Computed values

TPSS run on BaLa2Zr in P-6m2 finished: electronic DOS in a window of about ±0.2 eV centered on the Fermi energy = 1.446 states/eV per atom